First-principles data

Sm2Au2Cd (P4/mbm) was studied in PBEsol, harmonic, where its mean force constant of Au by PBEsol equals 86 N/m.